First-principles data

amorphous In-Zn-O with In:Zn = 1:1, In atom (bonded to 5 O; 3.86 Å from the defect) at an O vacancy (charge 0; the missing O was bonded to 3 In; nearest metals In at 2.0 Å, In at 2.3 Å, In at 2.6 Å, Zn at 3.2 Å and Zn at 3.3 Å) by r²SCAN (remark: such values missed their lab check, which had only other elements; a learned potential made the glass; it may ionize in a larger cell) → C_Q(¹¹⁵In) -286 MHz, η (EFG) 0.37